Calculated properties

| Compound | Case | Theory | Remark | Ground-state multiplicity |
|---|---|---|---|---|
| gaseous MoCl(NCMe) | name: (acetonitrile)chloromolybdenum | ωB97M-V//ωB97X-D3(BJ) | a ground state's spin is unsure | 6 |